First-principles data

Tl23Hg(P2O7)6 (space group P3, trigonal)
functional: r2SCAN
ΔH_f: -1.76 eV per atom

Cu3NiTe4 (space group I-42m)
functional: r²SCAN+rVV10
ΔH_f: -0.04 eV per atom